Calculated properties

Calculations on a surface Al atom (bonded to 3 O and Cl, and to O of the adsorbate; 1.9 Å below the adsorbate-free surface's top heavy atom; one of 2 alike) beside the adsorbed product of the step O-H* + Ti(OiPr)4 → O-Ti(OiPr)3* + iPrOH on chlorinated α-Al<sub>2</sub>O<sub>3</sub>(0001) surface with 5.1 nm⁻² terminal Cl and 5.1 nm⁻² bridging OH (coverage 0.73 per nm²) with r²SCAN ΔSCF on r²SCAN+rVV10 geometries (remark: its lab check passed, but had no case like this; its calibration, in a metal, may not carry over; the product may have lower forms) yield a core-level Al 2p3/2 binding energy (from the vacuum level of the adsorbate-free surface, calibrated to one measured line) of 81.61 eV.
With r²SCAN ΔSCF on r²SCAN+rVV10 geometries, we obtain for a surface Al atom (bonded to 6 Al, and to N of the adsorbate; 0.6 Å above the adsorbate-free surface's top heavy atom; one of 2 alike) beside intact adsorbed Zr(NMe2)4 on Al(111) (clean surface) (coverage 0.91 per nm²) (remark: its lab check passed, but had no case like this) a core-level Al 2p3/2 binding energy (from the Fermi level, calibrated to one measured line) of 72.93 eV, a core-level Al 2p3/2 binding-energy shift (relative to the substrate's own line) of 0.28 eV, an initial-state part of the Al 2p3/2 shift (relative to the substrate's own line) of 0.24 eV and a final-state (screening) part of the Al 2p3/2 shift (relative to the substrate's own line) of 0.04 eV.
With PBEsol ΔSCF on r²SCAN+rVV10 geometries, we obtain for an Al atom (in C4H10Al; bonded to 2 C, and to 2 F of the surface) of reacted AlEt3 (split into C4H10AlF (with F from the slab, on F) and C2H5 (on Si)) on (0001) surface of β-Si<sub>3</sub>N<sub>4</sub> with 6.0 F/nm² and 6.0 NH/nm² (coverage 0.67 per nm²) (remark: its lab check passed, but had no case like this; its calibration, in a metal, may not carry over; other products may be lower) a core-level Al 2p3/2 binding energy (from the vacuum level of the adsorbate-free surface, calibrated to one measured line) of 78.75 eV.
With HSE06 ΔSCF on r²SCAN+rVV10 geometries, we obtain for a surface Al atom (bonded to 3 N, and to Cl of the adsorbate; 1.5 Å below the adsorbate-free surface's top heavy atom) beside reacted SiH2Cl2 (split into ClFH2Si (with F from the slab, with no bond to the surface) and Cl (on Al)) on AlN(10-10), with one F on each top Al and one H on each top N (coverage 1.08 per nm²) (remark: its lab check passed, but had no case like this; its calibration, in a metal, may not carry over; other products may be lower) a core-level Al 2p3/2 binding energy (from the vacuum level of the adsorbate-free surface, calibrated to one measured line) of 80.39 eV.
With r²SCAN ΔSCF on r²SCAN+rVV10 geometries, we obtain for an Al atom (in C4H10Al; bonded to 2 C, and to 2 O of the surface) of the adsorbed product of the step O-H* + AlEt3 → O-AlEt2* + C2H6 on (0001) face of hexagonal-phase La<sub>2</sub>O<sub>3</sub> after hydroxylation, with OH at an areal density of 10.0 nm⁻² (coverage 0.83 per nm²) (remark: its lab check passed, but had no case like this; one of several forms of this termination; the surface is metastable, as it has a lower form; its calibration, in a metal, may not carry over; the product may have lower forms; a little less sure, as it converged slowly) a core-level Al 2p3/2 binding energy (from the vacuum level of the adsorbate-free surface, calibrated to one measured line) of 76.26 eV.
With HSE06 ΔSCF on r²SCAN+rVV10 geometries, we obtain for an Al atom (bonded to H and 2 C, and to O of the surface) of intact adsorbed AlHMe2 on amorphous HfO<sub>2</sub> bearing 6.7 OH groups per square nanometer (coverage 0.84 per nm²) (remark: its lab check passed, but had no case like this; one small patch, and a learned potential made the glass; its calibration, in a metal, may not carry over) a core-level Al 2p3/2 binding energy (from the vacuum level of the adsorbate-free surface, calibrated to one measured line) of 76.97 eV.